1. CaSi4O9(11-21) surface in P321: r²SCAN γ_surf 0.97 J/m^2
2. Zr3Ta2Ga3C(11-20) surface in P6_3/mcm: PBEsol γ_surf 2.20 J/m^2
3. beta-MoO3(110) surface: r²SCAN γ_surf 0.41 J/m^2
4. Ca3In2N3 in I4/mmm, (114) surface: r²SCAN γ_surf 0.75 J/m^2
5. ScTiNiSi2(001) surface in C2/m, non-spin-polarized: r²SCAN γ_surf 1.82 J/m^2
6. ε-Bi2O3(120) surface: r²SCAN γ_surf 0.32 J/m^2
7. BaCdS2(001) surface in Pnma: r²SCAN+rVV10 γ_surf 0.69 J/m^2
8. InAlBr4(10-1) surface in Pnna: r²SCAN γ_surf 0.07 J/m^2
9. La9Pt26B10 in I4/mmm, (103) surface: r²SCAN γ_surf 1.51 J/m^2
10. La2Cu2Ti3O10(010) surface in Cmce: r²SCAN γ_surf 0.66 J/m^2
11. NiCuZn2(010) surface in Pmmn, non-spin-polarized: r²SCAN γ_surf 1.41 J/m^2
12. AgTaO3(01-18) surface in R-3c: r²SCAN γ_surf 1.00 J/m^2
13. TiNb3Re2B4(113) surface in Amm2: r²SCAN γ_surf 3.36 J/m^2
14. Ga2Al2C(01-18) surface in R-3m: r²SCAN γ_surf 1.12 J/m^2
15. Pt14CuGe(102) surface in P4/mmm: r²SCAN γ_surf 1.70 J/m^2
16. Ti15S28(0001) surface in R32: r²SCAN+rVV10 γ_surf 0.15 J/m^2
17. MoZn4In8Sn3Sb15Te(112) surface in Pm: r²SCAN+rVV10 γ_surf 0.60 J/m^2
18. TlScHf2N2(10-12) surface in P6_3/mmc: LDA γ_surf 1.85 J/m^2
19. LiBi4S7(201) surface in Cm: r²SCAN+rVV10 γ_surf 0.29 J/m^2
20. SnSi9(10-3) surface in P2_1: r²SCAN γ_surf 1.20 J/m^2
21. Sc3MgCu8(10-13) surface in P3m1: r²SCAN γ_surf 1.56 J/m^2
22. Cs2CaSnI6(110) surface in P2_1/c: r²SCAN+rVV10 γ_surf 0.28 J/m^2
23. Ta2ReN(10-14) surface in R-3m: r²SCAN γ_surf 1.97 J/m^2
24. NaLi2In4Rh5F30(0001) surface in P-3: r²SCAN γ_surf 0.40 J/m^2